compound	symmetry	case	functional	magnetic moment [μB per atom]
monoclinic CoNi2Pt3(100) slab	C2/m	12.9 Å film	r2SCAN	0.8
rhombohedral CuF6Pt(10-10) slab	R-3	7.2 Å film	HSE06	0.2